Simulation summary

D022-TiGa₃ (-0.5% biaxial strain in the (001) plane) was studied in PBEsol, where its in-plane ρλ product equals 13.92 10⁻¹⁶ Ω m², its product of resistivity and electron mean free path along the c direction equals 15.80 10⁻¹⁶ Ω m², its E_strained − E_unstrained equals 0.606 meV atom⁻¹ and its mean biaxial stress (tension positive) equals -1.410 GPa.
ordered Sn₀.₂₅Si₀.₇₅ (space group Fmm2) (+0.5% biaxial strain in the (001) plane) was studied in PBEsol, where its volume equals 25 Å³ per atom.